Simulation summary

| crystal | space group | system | theory | calculated VBM–CBM gap [eV] |
|---|---|---|---|---|
| TiFeCoSn | F-43m | (110) surface, 8.5 Å film | LDA | 0.0 |